First-principles data

Within DD-RSH-CAM, a substitutional lithium impurity at the silicon site in ZrSiO₄ (space group I4₁/amd, #141) (remark: a charge may not be stable) is found to have a transition level ε(+/2+) measured from the VBM of 2.44 eV, a transition level ε(+/2+) measured down from the CBM of 5.56 eV, a transition level ε(0/+) measured from the VBM of 2.57 eV and a donor ionization energy (0/+) of 5.43 eV.
Within HSE06, an oxygen interstitial defect in AlN (net spin 0 μB at charge 0 and 1 μB at charge -1) (remark: one charge is never the lowest (negative U)) is found to have an acceptor ionization energy (−/0) of 3.95 eV and a transition level ε(−/0) measured down from the CBM of 1.65 eV.
Zn on Ga's site next to a vacancy of Ga in InGaZnO4 (space group P2/m) (with its cations ordered, net spin 3 μB at charge +1 and 2 μB at charge 0, in a metastable form at charge +1) was studied in HSE06 (remark: the same atoms are lower as another defect), where its transition level ε(0/+) measured from the VBM equals 0.44 eV and its donor ionization energy (0/+) equals 2.58 eV.
Ti on In's site next to a vacancy of In in bixbyite In2O3 (space group Ia-3) (on the In site with 6 O neighbours at a mean 2.18 Å and the In site with 6 O neighbours at a mean 2.19 Å, net spin 1 μB at charge +1 and 0 μB at charge 0) was studied in DD-r²SCAN (remark: one charge is never the lowest (negative U)), where its transition level ε(0/+) measured from the VBM equals 2.32 eV and its donor ionization energy (0/+) equals 1.20 eV.
Within r²SCAN with HSE06 band edges, Nb on Be's site in wurtzite BeO (space group P63mc) (remark: less sure for a partly filled d or f shell; a charge may not be stable; the host's gap may be too narrow) is found to have a transition level ε(2−/−) measured from the VBM of 8.46 eV and a transition level ε(2−/−) measured down from the CBM of 1.10 eV.
Tc on Al's site in α-Al2O3 (space group R-3c) (in its lowest form at each charge) was studied in r2SCAN (remark: not checked against measurements), where its acceptor ionization energy (−/0) equals 4.78 eV, its linear pressure coefficient of ε(0/-1) − E_VBM equals 11 meV/GPa and its pressure coefficient of the energy separation from the (0/-1) level up to the CBM equals 39 meV/GPa.
Within HSE06, a substitutional carbon impurity at the oxygen site in baddeleyite (ZrO₂) (on the O site with 4 Zr neighbours at a mean 2.21 Å, net spin 1 μB at charge +1 and 0 μB at charge 0, in a metastable form at charge +1) (remark: one charge is never the lowest (negative U)) is found to have a transition level ε(0/+) measured from the VBM of 2.89 eV and a donor ionization energy (0/+) of 2.40 eV.
Within DD-RSH-CAM, Pb on Al's site in Al2SbAs (space group P-4m2) (an ordered alloy) (remark: spin-orbit coupling matters here, and is left out; this method missed its lab check) is found to have a transition level ε(0/+) measured from the VBM of 1.11 eV and a donor ionization energy (0/+) of 0.32 eV.